Task: estimate the RPA@PBEsol//r2SCAN+rVV10 result for RuCp2 adsorbed on dried amorphous SiO2, with strained, exposed Si and 1.4 free OH per nm² (non-dissociative adsorption, θ = 0.69 nm⁻²) (remark: not checked against measurements; one small patch, and a learned potential made the glass; the surface is metastable, as it has a lower form).
Answer: adsorbate binding energy Eb (more negative = stronger binding) -0.59 eV

Q: What does HISS give for the F_O defect in a-In-Ga-Zn-O with a cation ratio of In:Ga:Zn = 3:1:1 (remark: a learned potential made the glass; not checked against measurements; the sites that gave a value needn't be typical)?
A: The intersite standard deviation of the energy change on filling the oxygen vacancy (per ½F2 consumed, vacant site charge 0, filled site charge +1, εF at the CBM) is 0.67 eV and the intersite standard deviation of the energy change on filling the oxygen vacancy (per ½F2 consumed, vacant site charge +2, filled site charge +1, εF at the CBM) is 0.62 eV.

Q: What does B2GP-PLYP-D3(BJ)//ωB97X-D3(BJ) give for I atom loss from gaseous SiHFClI to form SiHFCl (remark: not checked against measurements)?
A: The bond dissociation energy (BDE) at 0 K is 3.22 eV.

Task: estimate the rev-vdW-DF2 on r2SCAN+rVV10 geometries result for a single Ir atom on free-standing graphene with a mono-H-terminated divacancy (4 rim atoms, one H each) (remark: not checked against measurements; a trap on the path costs more to leave; leaving the opening costs more).
Answer: through-sheet diffusion barrier from where the atom lands 1.11 eV

Task: estimate the PBEsol ΔSCF on r2SCAN+rVV10 geometries result for a surface Al atom (bonded to 6 Ni and 2 Al, and to N of the adsorbate; 0.2 Å above the adsorbate-free surface's top heavy atom) beside intact adsorbed MeNH2 on bare (110) face of NiAl (adsorption density 1.08 nm⁻²) (remark: its lab check passed, but had no case like this).
Answer: XPS chemical shift of Al 2p3/2 from the substrate component 0.31 eV

Q: What does CCSD(T)//PBE0-D3(BJ) give for the gas-phase reaction Re(CO)5 → Re(CO)4 + CO (remark: not checked against measurements; the program warned about an electronic state)?
A: The enthalpy of bond dissociation at 298 K is 208.7 kJ mol⁻¹.

Q: What does transition-state theory on r2SCAN+rVV10 give for MoCl5 adsorbed on a full inhibitor layer of hexafluoroacetylacetone (enol) (bound by Hhfac → C5HO2F6* + ½ H2; 2.8 per nm²), less one molecule per cell, on bare (100) face of TiN (10 Pa gas pressure, 1.78 nm² cell) (remark: not checked against measurements; its electronic state is in doubt; with estimated vibrations)?
A: The log10 θeq of the intact molecule at 400 °C, neglecting reactions is 0.0.

Task: estimate the r2SCAN + Boltzmann transport with a constant mean free path result for ZrNiH (Cmcm) (r2SCAN structure, axes a < c < b) (remark: this method missed its lab check; the bands' parts of the mean Hall coefficient nearly cancel, so unequal scattering could change even its sign; so anisotropic that a polycrystal's value can lie far from the mean).
Answer: 295 K ordinary Hall coeff. (low field, B along a, − for electrons, + for holes) -0.336 ×10⁻¹⁰ m³/C, 295 K ordinary Hall coeff. (low field, B along b, − for electrons, + for holes) 0.293 ×10⁻¹⁰ m³/C, normal Hall coefficient at 295 K in a weak magnetic field parallel to c (negative for n-type conduction) 1.94 ×10⁻¹⁰ m³/C and direction-averaged initial slope dρ_H/dB of the ordinary Hall resistivity at 295 K (negative if electron-like) 0.632 ×10⁻¹⁰ m³/C

Q: What does r2SCAN molecular dynamics give for one impact of a neutral 5 eV Ar atom on graphite(0001) (incident at 45° from the normal, on a line that passes 1.90 Å from C at the top and 0.92 Å from C at the top, slab at 0 K) (remark: not checked against measurements; one trajectory, not a mean)?
A: The θf (scattered Ar, from normal) is 59 ° and the angle through which the reflected Ar projectile is deflected from its original direction is 76 °.

Q: What does PBEsol give for ZrO2 + 6.25 at.% Al (cation basis), orthorhombic Pbca, antipolar, with 1.56% of O sites empty to balance the dopant charge (epitaxially strained to the (111) plane of the polar phase at -3% biaxial strain, in its own lowest-energy orientation, single Zr30Al2O63 SQS) (remark: not checked against measurements)?
A: The pseudocubic short-axis length is 4.981 angstrom, the intermediate axis length of the pseudocubic unit cell is 5.029 angstrom and the longest pseudocubic lattice parameter is 5.163 angstrom.

Task: estimate the LC-ωPBE-D3(BJ)/SMD//B3LYP-D4 result for Si-O scission by HF with HOAc (aqueous, SiO2 modeled as the cluster Si(OSiH3)(OH)2-OSiH3) (with 3 extra water molecules treated explicitly, 1 mol L⁻¹ preassembled etchant, via an associative pathway) (remark: this method missed its lab check).
Answer: complexation free energy at 25 °C (reactant complex minus separated reactants) 17.4 kJ mol⁻¹, Gibbs free energy of the first transition state (Si-F bond formation) relative to the separated reactants at 25 °C 58.1 kJ mol⁻¹, Gibbs free energy of the first intermediate (adduct) relative to the separated reactants at 25 °C 39.4 kJ mol⁻¹, G_rel of intermediate 2 (adduct, 25 °C, reference: reactants at infinite separation) 38.5 kJ mol⁻¹ and free energy of the product complex with respect to the isolated reactants at 25 °C 18.7 kJ mol⁻¹

Task: estimate the r2SCAN + T-matrix and Boltzmann transport result for the point defect C_Zn in B4 ZnO (q = +2, C relaxed off-site, no electron–phonon scattering, defect density 1e20 cm⁻³, T = 300 K, relaxation time approximation) (remark: this method missed its lab check on dopants that give free carriers; the defect's scattering is probably a little low; rough, as an atom is too loosely held to be harmonic).
Answer: frequency below which phonons carry 50% of the heat 2.7 THz and MFP at the 50% point of the phonon thermal conductivity accumulation function 14 nm

Q: What does ωB97X-D3(BJ) give for gaseous CH2SH (name: sulfanylmethyl radical)?
A: The zero-point energy EZP is 0.869 eV, the ω_min (harmonic) is 175 1/cm and the largest harmonic wavenumber is 3329 1/cm.

Task: estimate the harmonic transition-state theory on r2SCAN+rVV10//rev-vdW-DF2 result for the formation of MoO2(NH)Cl* and Cl* from MoO2(NH)Cl2* on the Mo/N-terminated β-Mo2N(001) slab (remark: the same calculation in rev-vdW-DF2 missed its lab check on barriers; the program warned about an electronic state).
Answer: log10(k_rev/s⁻¹) at 300 °C, per site at unit coverages 1.2

Q: What does HSE06-D3(BJ)//r2SCAN+rVV10 give for the etch step SF4(g) → F (on 1 Mg) + SF3 (on 2 Mg and 1 O) (SF4 breaking its S-F bond) on bare (100)-oriented MgO substrate (periodic slab with a lateral area of 1.41 nm²) (remark: not checked against measurements; a barrierless path may exist; the path starts from an adduct; the saddle covers only a later part of the step; the saddle covers only part of the step)?
A: The backward activation energy Ea,b is 0.17 eV.

Q: What does r2SCAN ΔSCF give for C on O's site in HfZrO4 (Pc) (polar orthorhombic phase, Hf and Zr in alternate (001) planes, charge +2, on the O site with 2 Hf at 2.12 to 2.24 Å and 2 Zr at 2.15 to 2.26 Å, atom: C with 2 O at 1.48 to 1.50 Å, 1 Hf at 2.18 Å and 2 Zr at 2.22 to 2.81 Å, part of the defect) (remark: such values missed their lab check)?
A: The C 1s core-level shift with respect to C_O in the -2 charge state is 5.27 eV, the initial-state term of ΔEB(C 1s) (reference: C on the O site, defect charge -2) is 4.71 eV and the final-state component of the C 1s CLS (vs. C_O with q = -2) is 0.56 eV.

Q: What does binary-encounter-Bethe (BEB) theory on Hartree-Fock orbitals with an ωB97M-V threshold give for gaseous AuMe(N2) (name: (dinitrogen)(methyl)gold) (remark: not checked against measurements; Hartree-Fock's electronic state may differ from DFT's)?
A: The total electron-impact ionization cross section at the peak is 11.5 Å² and the electron kinetic energy at the ionisation cross-section peak (E_peak) is 82 eV.

Task: estimate the HSE06 (partly with r2SCAN force constants) + T-matrix and Boltzmann transport result for the point defect O_N in BN (F-43m) (+1 charge state, excluding phonon scattering by free carriers) (remark: the same calculation in r2SCAN missed its lab check on dopants that give free carriers; the defect's scattering is probably a little low).
Answer: defect concentration for a 10% reduction in lattice thermal conductivity at 300 K 4e+19 per cm³ and defect concentration for a 50% reduction in lattice thermal conductivity at 300 K 8.4e+20 per cm³

Q: What does RPBE + defect scattering theory give for the point defect Hf_Si in CoSi (P2_13) (remark: not checked against measurements; only the initial slope, as a whole at.% may add far less)?
A: The residual resistivity per atomic percent in the dilute limit is 124 μΩ cm per at.%.

Q: What does r2SCAN (VASP) give for aluminum on a scandium site at an antiphase domain boundary lying on (111) in Al3Sc (Pm-3m) (fault vector 1/2[1-10]) (remark: not checked against measurements; the reference site may not be converged)?
A: The segregation energy at the site closest to the fault plane (negative = bound) is -0.821 eV and the change in the fault energy per 1% of sites (of the Sc sites, estimated for a dilute random solution) is -11.3 mJ/m².

Q: What does PBEsol ΔSCF on HSE06 geometries give for a Ga atom (bonded to 5 O at 1.87 to 2.04 Å; 1.2 Å into the β-Ga2O3 from the interface) in a stack of amorphous SiO2 on β-Ga2O3(001) (remark: atoms' shifts narrowly missed their lab check; one small model of the interface)?
A: The shift in the gallium 2p binding energy from its average in the interior of the beta-Ga2O3 is 0.47 eV, the initial-state part of the Ga 2p shift (relative to the mean line inside the β-Ga2O3) is 0.28 eV and the final-state (screening) part of the Ga 2p shift (relative to the mean line inside the β-Ga2O3) is 0.19 eV.

Q: What does rev-vdW-DF2//r2SCAN+rVV10 give for the reaction Cl* + H* → HCl(g) (recombinative desorption) at the two atoms of one dimer (Ge-Cl and Ge-H) on otherwise clean Ge(001)-2×1 with an in-plane strain of −3.0% (2.41 nm² slab cell) (remark: not checked against measurements)?
A: The E_rxn to fully separated products is 1.55 eV, the ΔEr to the adsorbed product state, prior to desorption is 1.30 eV and the ΔE_des of the gaseous product is 0.25 eV.

Q: What does r2SCAN+rVV10 give for polar orthorhombic (Pca21) ZrO2 with Y on 6.25% of the cation sites and Ta on 6.25% of the cation sites (stress-free, one quasi-random Zr28Y2Ta2O64 cell, uniform polarization reversal with oxygen crossing the cation planes, through Pbcm) (remark: not checked against measurements)?
A: The ferroelectric switching barrier is 126.5 meV per formula unit, the energy difference between the reversed and initial states at fixed dopant positions is -0.2 meV per formula unit and the Psp (half the switching charge along c) is 66.8 μC cm⁻².

Task: estimate the r2SCAN result for interstitial nitrogen at the coincidence interface joining Si-terminated NiSi2(111) and Ta-terminated WC-type TaN(0001) (area per solute 0.88 nm², supercell with 7:12 surface cells, rotation angle 10.9°, in-plane strains in TaN of -1% and -1%) (remark: not checked against measurements; an idealized interface, with no sites tried inside the TaN; the host has moments that may be an artifact; the conductor would break within itself first).
Answer: free-surface segregation energy from an interstitial site in bulk NiSi2 (negative if bound), solute on the TaN fracture surface -4.35 eV